formula & space group & functional & surface energy per unit area [J m-2] \\
\hline
InZr$_{3}$CsSb$_{4}$(0001) & P6/mmm & r²SCAN+rVV10 & 0.51 \\